First-principles data

rhombohedral InGaPSb (R3m), (11-20) surface, 8.4 Å film; DFT-PBEsol; γ_surf 0.32 J m-2
hexagonal ordered Hf0.5Zr0.5N (P-6m2), (11-20) surface, 6.3 Å film; DFT-PBE (remark: doubtful: it includes the strain energy of another functional's geometry); γ_surf 2.53 J m-2
Pb2TiSnO6 (Amm2), (010) surface, 8.0 Å film; DFT-PBE; γ_surf 0.51 J m-2
rhombohedral MgSnSTe (R3m), (11-20) surface, 6.1 Å film; SevenNet-l3i5 (machine-learned potential); γ_surf 0.23 J m-2